With HSE06, we obtain for a substitutional In impurity complexed with an O interstitial defect in silicon (Si) (charge 0, spin 1/2, about Cs symmetry, nucleus: Si with 4 Si at 2.35 to 2.36 Å, 7.47 Å from the atom with the most spin) (remark: the isotropic part lacks core polarization) a principal ²⁹Si hyperfine value (smallest in size) of -20.0 MHz, a principal ²⁹Si hyperfine value (middle in size) of -21.0 MHz and a principal ²⁹Si hyperfine value (largest in size) of -31.4 MHz.